Computed values

the (30-1) monoclinic Mg2Si2As3P surface (C2) was studied in r²SCAN, where its valence band maximum below the vacuum level equals 5.4 eV. hexagonal SrMo6Te6 (P-6) was studied in r²SCAN, where its D_calc equals 6.75 g/cc, its ΔE vs. competing phases equals -31 meV atom⁻¹, its cohesive energy equals 4.33 eV per atom and its density of states at the Fermi energy equals 0.14 per eV per atom. Within HSE, Sc2Te5O13 (P-1) is found to have a calculated E_gap of 4.1 eV. Within rev-vdW-DF2, rhombohedral ordered Hg0.5Zn0.5Se (R3m) is found to have a net magnetization of 0.0 μ_B/atom.